HSE06 gives complex of Ni_W and a nearby H adatom in unsupported monolayer 2H-WSe2 (remark: such sites, shapes and spins missed their lab check) a distance from the Ni atom to its nearest neighbour, Se (charge +1) of 2.32 Å, a Bader charge of the Ni atom (charge +1) of 0.32 e, a distance from the H atom to its nearest neighbour, Se (charge +1) of 1.48 Å, a height of the H atom above the sheet's outer atomic plane (charge +1) of 1.22 Å, a Bader charge of the H atom (charge +1) of -0.08 e and a net spin moment (charge 0) of 1 μB.